Q: What does r²SCAN+rVV10 give for C₇H₆Cl₂OS (P2₁2₁2₁)?
A: The volume per atom is 12.3 Å^3/atom.